Calculated properties

Within r²SCAN+rVV10, a t-Hf$_{0.5}$Zr$_{0.5}$O$_{2}$ (101) slab in vacuum (P42/nmc, 6 cation layers) (indexed on a 3.6 × 3.6 × 5.2 Å cell, Hf and Zr in alternate planes, bare, doped with 1 Ge for Hf per 45 Å² cell, dopants in the outermost cation layer) (remark: not checked against measurements) is found to have a Ge doping energy ΔE with uptake of GeO$_{2}$ (rutile) and release of HfO$_{2}$ (monoclinic) of 0.193 eV per Ge and a change in the vacuum level difference across the slab relative to the undoped slab (surface closer to the dopants minus surface farther away) of -0.01 eV.